DFT results

spinel cadmium aluminum selenide
functional: r²SCAN+rVV10
average electron effective mass: 0.14 m_e

melonite (nickel ditelluride)
functional: DFT-PBEsol
room-temperature resistivity: 18 μΩ cm

CaAg3O4 in Pm-3n
functional: DFT (r2SCAN)
cell volume per atom: 13 Å3/atom

Ge4Si6P5 in F-43m
functional: a learned potential, which relaxed it where DFT didn't
volume from machine-learning force field relaxation without DFT refinement: 19.92 Å3/atom
formation energy (MLIP relaxation, no DFT): -0.021 eV per atom
energy above hull (E_hull) from relaxation with only a machine learning interatomic potential: 91 meV per atom

Ag3TeI in Pmm2, No. 25
functional: DFT-PBE
enthalpy of formation: -0.1 eV per atom

BaMg2Ge2O7 in Cmcm, No. 63
functional: r²SCAN, at 300 K with vibrations
equilibrium volume at 300 K (r2SCAN + phonons): 15.28 Å3/atom

LiGe in I41/a, No. 88
functional: PBEsol, Reuss's bound at 300 K
Reuss-averaged bulk modulus at 300 K (PBEsol): 39.9 GPa

RbB2F7 in P1, No. 1
functional: r²SCAN+rVV10
εs: 4

BaAlSi in P-6m2, No. 187
functional: DFT (r2SCAN)
room-temperature resistivity: 73 μΩ cm

Cs4BeP2 in R-3m
functional: r²SCAN+rVV10
cell volume per atom: 40 Å3/atom

Pb2InSe2Cl in P3m1, No. 156
functional: r²SCAN+rVV10
enthalpy of formation: -0.7 eV per atom

VO(OH)2 in Amm2
functional: r²SCAN+D4
magnetic moment: 0.0 Bohr magnetons per atom